DFT results

substrate-free GeO₂ film (tetragonal rutile, P42/mnm) with (110) orientation and 4 layers of cations, 2×1 cell, with 2 × (O replaced by 2 F) on each face per 36 Å² cell by PBEsol on r²SCAN+rVV10 geometries (remark: not checked against measurements) => surface energy (mean of both faces, relative to the crystal and free HF and H2O at 0 K) 0.04 J m⁻², energy relative to the bulk rutile (P42/mnm) phase and free HF and H2O at 0 K 11.3 meV per cation, surface reaction energy for HF on the bare film, per O swapped for 2 F with H₂O eliminated (negative if downhill) -1.071 eV, vacuum-level difference ΔE_vac between the two sides (absolute value) 0.00 eV
nickel disilicide (NiSi₂) (Fm-3m), (111) surface, outer planes as cut: Ni/Si/Si/Ni at depths of 0.0/0.8/2.4/3.1 Å by optB88-vdW//rev-vdW-DF2 (remark: not checked against measurements; in this method the crystal is unstable against its neighbouring phases) => surface energy (at mid-range chemical potentials) 1.79 J m⁻²
substrate-free film of 4 cation layers cut parallel to (110) from crystalline SnO₂ of the α-PbO₂ structure type (Pbcn), indexed with a = 4.7 Å, b = 5.7 Å, c = 5.2 Å, no adsorbates by one-shot HSE06 on r²SCAN+rVV10 orbitals and geometries (remark: not checked against measurements) => surface energy (mean of both faces) 1.40 J m⁻², energy difference ΔE relative to the bulk tetragonal rutile (P42/mnm) phase 484.0 meV per cation, bulk energy of the corresponding polymorph with respect to rutile (P42/mnm) 59.5 meV per cation
Cu (Fm-3m), (301) surface, unreconstructed, vicinal to (100) by LDA on rescaled PBEsol geometries (remark: not checked against measurements) => surface energy 2.15 J m⁻² [observed: Cu (Fm-3m): mean surface energy = 1.725 J/m² (crystal-vapour)]
free-standing (100) slab of tetragonal (P42/nmc) HfO₂ with 8 cation layers, indices for (a, b, c) = (3.6, 3.6, 5.2) Å, 2 H₂O(ads) per 37 Å² on each side by PBEsol on r²SCAN+rVV10 geometries (remark: the same calculation in r2SCAN+rVV10 missed its lab check) => surface energy (mean of both faces, relative to the crystal and free H2O at 0 K) 0.08 J m⁻²
substrate-free TiO₂ film (tetragonal rutile, P42/mnm) with (110) orientation and 6 layers of cations, bare 2×1 slab by r²SCAN+rVV10 (remark: not checked against measurements) => surface energy (mean of both faces) 0.87 J m⁻², vacuum-level difference ΔE_vac between the two sides (absolute value) 0.00 eV
isolated slab with 10 metal-atom layers built from bulk P21/c Hf₀.₅Zr₀.₅O₂ in the (011) orientation, layered order with Hf and Zr each on every other plane, no surface passivation by one-shot HSE06 on r²SCAN+rVV10 orbitals and geometries (remark: not checked against measurements) => surface energy (mean of both faces) 1.55 J m⁻², ΔE_tot w.r.t. the bulk P21/c phase 363.2 meV per cation
free-standing (0001) film of 6 cation layers cut from layered hexagonal (P63/mmc) GaN, indexed with a = 3.3 Å, b = 3.3 Å, c = 4.7 Å, no adsorbates by PBEsol on r²SCAN+rVV10 geometries (remark: not checked against measurements) => surface energy (mean of both faces) 0.40 J m⁻², total energy minus that of bulk wurtzite (B4, P63mc) 549.6 meV per cation, energy of the crystal that it was cut from relative to the bulk wurtzite (P63mc) phase 470.8 meV per cation, vacuum-level difference ΔE_vac between the two sides (absolute value) 0.01 eV
tungsten silicide (WSi₂), (1 1 -1) facet, C11b structure, unreconstructed, vicinal to (110), second lowest-energy edge termination in PBEsol at midway chemical potentials, whose least coordinated atom is Si with 5 neighbours, stoichiometric by r²SCAN+rVV10 on rescaled PBEsol geometries (remark: not checked against measurements) => surface energy 2.83 J m⁻²
ruthenium monoaluminide (RuAl) (Pm-3m), (5 -1 1) facet, unreconstructed, vicinal to Al-ended (100), lowest-energy edge termination in PBEsol at midway chemical potentials, whose least coordinated atom is Al with 6 neighbours, stoichiometric by RPBE on rescaled PBEsol geometries (remark: not checked against measurements) => surface energy (chemical potentials midway between the pure elements' limits) 1.49 J m⁻²
a free-standing (101) film of 4 cation layers cut from polar orthorhombic (Pca21) ZrO2, polar axis c, 1×2 cell, with 1 × (O²⁻ added on the positive face and O²⁻ taken off on the negative face) per 74 Å² cell by PBEsol on r²SCAN+rVV10 geometries (remark: not checked against measurements; it may have no barrier to the lower form; only metastable) => surface energy (mean of both faces) 1.59 J m⁻², ΔE_tot w.r.t. the bulk P21/c phase 972.0 meV per cation, reaction energy ΔEr for placing charges on the bare slab's two surfaces (per pair, exothermic if negative) -0.273 eV, vacuum-level shift on going from the negatively to the positively polarised face -0.01 eV
a free-standing (11-20) film of 10 cation layers cut from wurtzite (P63mc) ZnO, in-plane lattice relaxed, with areas as cut, bare by one-shot HSE06 on r²SCAN+rVV10 orbitals and geometries (remark: not checked against measurements) => surface energy (mean of both faces) 1.03 J m⁻², total energy minus that of bulk wurtzite (B4, P63mc) 187.1 meV per cation